Calculated properties

La₂OC₂N₄ (C2/c)
functional: HSE06
computed E_gap: 4.54 eV

BaRh3Cu2 (P6/mmm)
functional: r²SCAN
d ln μ/d ln V of the magnetic moment μ: 2.76
modulus of hydrostatic compression: 125 GPa

HP-clinoenstatite magnesium metasilicate
functional: r²SCAN
average Bader charge of Mg: 1.77 e
average Bader charge of Si: 3.32 e
average Bader charge of O: -1.70 e

NbRb₃F₈ (P6₃mc)
functional: r²SCAN
splitting of the top two valence bands: 0.28 eV

Cu₂TiCs₂Po₄ (C222)
functional: r²SCAN+rVV10
number of electrons in occupied 6p states per Po atom: 4.7
occupied Po 6p band center relative to the valence band maximum: -2.32 eV

GaAu₂BaGe (I-4m2)
functional: r²SCAN
nearest-neighbour Au–Ga distance: 2.63 angstrom
nearest-neighbour Au–Ge distance: 2.63 angstrom
nearest-neighbour Ba–Ga distance: 3.57 angstrom

rhombohedral double perovskite TaBiBa₂O₆
functional: r²SCAN shifted to the HSE06 gap + SOC
photon energy at which the direct absorption coefficient reaches 1 μm⁻¹: 3.06 eV
computed absorption edge offset above Eg: 0.03 eV
photon energy at which the direct absorption coefficient reaches 10 μm⁻¹: 3.60 eV
direct optical absorption coefficient α at λ = 589 nm: 0.00 per μm
photovoltaic efficiency limit of a 0.5 μm film from direct optical transitions: 3.7 %

Pd7Au (Fm-3m)
functional: r²SCAN
average Bader volume of Pd: 15.1 Å³
average Bader volume of Au: 16.9 Å³

NaGe₃SbTe₅ (R3m)
functional: r²SCAN+rVV10 shifted to the HSE06 gap
long-wavelength refractive index: 5.30
optical permittivity ε_opt: 28.1
refractive index at a wavelength of 589 nm: 6.43
Δn(λ → ∞): 0.641
birefringence value (Δn) at λ = 589 nm: 2.732
photon energy at which the direct absorption coefficient reaches 1 μm⁻¹: 1.22 eV

Sn₃HfLa (P6₃/mmc)
functional: r²SCAN
unscreened Drude ħω_p: 2.69 eV
lowest plasmon energy ħω_pl: 13.60 eV
opaque-surface solar absorptance α_sol: 44 %
luminous transmittance T_lum for a 10 nm thin film: 18 %
width of the hyperbolic frequency range: 0.00 eV
interband ε2 averaged over 800–2500 nm: 33

MoYB₃ (P2₁/m)
functional: r²SCAN
C44: 178 GPa
C55: 147 GPa
C66: 165 GPa
C15: -17.9 GPa
C25: 1.9 GPa
C35: 34.7 GPa

PbLi₂SiS₄ (I-42m)
functional: r²SCAN shifted to the HSE06 gap + SOC
RI at 589 nm (polarization ⊥ c): 2.99
refractive index at 589 nm for light polarized along c: 2.90